DFT results

We ran HSE06@PBE on Al1 As1 Ga1 Sb1 (Pmm2, #25) ([100] axis strained uniaxially by -0.75%) and found that its calculated direct band gap is 0.939 eV.
We ran GGA-PBEsol on lead germanide (PbGe3) (P-4m2, #115) (remark: without LO-TO splitting) and found that its top zone-centre optical mode is 237 cm⁻¹.
We ran GGA-PBE on NbWSSe3 (P3m1) (remark: doubtful: it includes the strain energy of another functional's geometry) and found that its ΔH_f is -0.72 eV atom⁻¹.
When cesium gallium niobium bromide (Cs4GaNbBr12) (R-3m, #166) (at the lattice parameters of Cs4InNbBr12) is calculated with GGA-PBE, the mean nearest-neighbour distance is 2.810 angstrom and the avg. NN distance at the Ga site (6 neighbors) is 2.600 angstrom.